Computed values

Q: What does RPBE//r2SCAN+rVV10 give for a neutral C atom on N's site in GaN(0001)-2×2, N adatom structure, H-covered (1.05 nm² supercell) (remark: r2SCAN+rVV10 missed its lab check; includes a rearrangement of the surface; the polar slab has an unscreened field)?
A: The segregation energy from the sixth atomic layer to an adatom's place (negative if favourable) is -0.65 eV.

Q: What does HSE06-D3(BJ)//r2SCAN+rVV10 give for a neutral C atom on Si's site in clean silicon (111) surface with a 2×2 array of adatoms (1.54 nm² supercell) (remark: r2SCAN+rVV10 missed its lab check)?
A: The segregation energy from the sixth atomic layer to an adatom's place (negative if favourable) is 1.46 eV, the segregation energy from the sixth atomic layer to the top atomic layer (a site that bears an adatom) (negative if favourable) is 0.94 eV, the segregation energy from the sixth atomic layer to the top atomic layer (a threefold site) (negative if favourable) is -0.50 eV, the segregation energy from the sixth atomic layer to the second atomic layer, negative if favourable is -0.36 eV and the segregation energy from the sixth atomic layer to the third atomic layer, negative if favourable is -0.19 eV.

Task: estimate the r2SCAN+rVV10 result for a neutral Al atom on Ga's site in GaN (000-1) surface, 2×2, Ga adatoms, otherwise adsorbate-free (1.05 nm² supercell) (remark: this method missed its lab check).
Answer: segregation energy from the sixth atomic layer to an adatom's place (negative if favourable) 0.30 eV, segregation energy from the sixth atomic layer to the second atomic layer, negative if favourable -0.04 eV and segregation energy to the 4th atomic layer from the 6th (negative = energetically favored) -0.01 eV